GGA-PBEsol run on Ta2VC3 [No. 71], (001)-oriented surface, slab thickness = 13.8 Å finished: density of states N(E) averaged over approximately EF ± 0.2 eV = 0.589 states/eV per atom